Simulation summary

potassium bismuth oxide (K₅BiO₅) (space group C2/m, monoclinic)
functional: MACE-MPA-0 (machine-learned potential)
bulk modulus: 33 GPa